Within r²SCAN, a Zn atom (bonded to 4 O and 1 H; to 4 O without the defect; 1.66 Å from the defect) at interstitial H (charge -1; as H on metal; nearest metals Zn at 1.6 Å, Zn at 1.7 Å, Zn at 2.8 Å, Zn at 2.8 Å and Ga at 3.0 Å) in amorphous In-Ga-Zn oxide (In:Ga:Zn = 2:1:3) (remark: such values missed their lab check; a learned potential made the glass; usually not the lowest form at this charge) is found to have an electric quadrupole interaction constant C_Q(⁶⁷Zn) of 16.8 MHz and an asymmetry parameter η of the electric field gradient tensor of 0.54. chlorine transfer to the surface (SiCl4* → SiCl3* + Cl*) on tetragonal MoSi2(112) with Si termination and an initial Si adatom density of 16.9 nm⁻² (1.24 nm² cell) was studied in harmonic transition-state theory on RPBE//rev-vdW-DF2 (remark: the layer has a lower arrangement that the search missed; the surface itself rearranges; counts from the reactant's rearranged layer; DFT didn't follow the whole path; may be too fast, as any rise to the separated fragments isn't counted), where its log10 of the fraction of gas-phase collisions with the surface that lead to reaction at 300 °C equals -8.9. A N–P defect pair (N_{O}–P_{Si}) in zircon-type ZrSiO4 (charge +1, spin 1/2, about Cs symmetry, nucleus: Zr with 7 O at 2.09 to 2.30 Å and 1 N at 2.26 Å, 2.26 Å from the atom with the most spin) was studied in DD-PBE0 on HSE06 geometries (remark: the isotropic part is numerically unsure by about 3 MHz; the isotropic part lacks core polarization), where its a_iso(⁹¹Zr) equals 11.8 MHz. gaseous AlMe(hfac) (name: (hexafluoroacetylacetonato)(methyl)aluminium) was studied in G0W0@ωB97X-D3(BJ)//ωB97X-D3(BJ) (remark: not checked against measurements), where its binding energy of occupied level 31 counted down from the HOMO, degenerate levels counted once equals 32.1 eV, its binding energy of occupied level 32 counted down from the HOMO, degenerate levels counted once equals 32.7 eV, its binding energy of occupied level 33 counted down from the HOMO, degenerate levels counted once equals 37.9 eV and its binding energy of occupied level 34 counted down from the HOMO, degenerate levels counted once equals 40.6 eV.